Calculated properties

Calculations on Al4BaTe7 [Pmn2_1] with r²SCAN+rVV10 shifted to the HSE06 gap yield a refractive index at long wavelengths of 2.66, an electronic permittivity of 7.07, a refractive index at 589 nm of 2.92, a birefringence at long wavelengths of 0.082, a birefringence at 589 nm of 0.123 and an onset of direct absorption at 1 per μm of 2.63 eV.

With r2SCAN, we obtain for Sc4AgIn2Ga [R-3m] (remark: metallic, and in good metals electrons carry most of the heat) a bulk over shear modulus of 2.86, a longitudinal sound speed of 4.46 km/s, a transverse sound speed of 2.18 km/s, a mean sound speed of 2.45 km/s, a Debye temperature of 265 K and a minimum lattice thermal conductivity of 0.65 W/(m K).

With r²SCAN+rVV10, we obtain for C4H13NO6P2Zn [P-1] a hole density of states mass of 7.4 m_e, an effective density of valence states at 300 K of 5.1e+20 per cm³ and a distance to the next valence band of 0.20 eV.

With r2SCAN, we obtain for Zr4GaP [P4/mcc] a field gradient Vzz (Zr) of 4.18 ×10²¹ V/m², a field gradient's asymmetry (Zr) of 0.07, a quadrupole coupling size (Zr) of 17.8 MHz, a highest NQR line (Zr) of 5.34 MHz, a field gradient Vzz (Ga) of 6.19 ×10²¹ V/m² and a field gradient's asymmetry (Ga) of 0.00.